Calculated properties

YScAlN3 (P3m1), -2% biaxial strain in the (0001) plane | HSEsol | theoretical E_g (direct): 2.434 eV
BeZnSeTe (P3m1), -1.5% biaxial strain in the (0001) plane | GGA-PBE | theoretical E_g (direct): 1.481 eV